Computed values

regular Si-Si bond site in the near-interface region of SiO$_2$ on (001)-oriented Si$_{0.75}$Ge$_{0.25}$ pseudomorphically strained to Si, 1.6 Å into the Si0.75Ge0.25 from interface 1, total charge 0, reaction: Si-Si + H2S → Si-SH + H-Si by r2SCAN+rVV10 (remark: one path at one site in one model; an end point may not be fully relaxed; the reactants have a lower arrangement; not checked against measurements) → initial-state energy, E$_{IS}$, with the lone neutral site and H$_2$S in the gas phase as the energy zero 0.43 eV